Task: estimate the GGA-PBEsol result for Ta$_2$AsP in Pc.
Answer: mean interatomic distance between arsenic and its 6 nearest neighbouring atoms 2.572 Å and mean interatomic distance between phosphorus and its 6 nearest neighbouring atoms 2.554 Å

Task: estimate the GGA-PBEsol result for Mg$_3$AsP in Cmme.
Answer: mean interatomic distance between arsenic and its 6 nearest neighbouring atoms 2.664 Å

Task: estimate the GGA-PBEsol result for InAsSb$_2$Se$_2$Te$_4$ in Imm2.
Answer: mean interatomic distance between arsenic and its 6 nearest neighbouring atoms 2.912 Å

Q: What does GGA-PBE give for Y$_3$Sb$_2$As in Immm?
A: The mean interatomic distance between arsenic and its 6 nearest neighbouring atoms is 2.973 Å.

Q: What does GGA-PBE give for Sr$_4$Hf$_4$Pb$_4$BiAs in P1?
A: The mean interatomic distance between arsenic and its 6 nearest neighbouring atoms is 2.965 Å.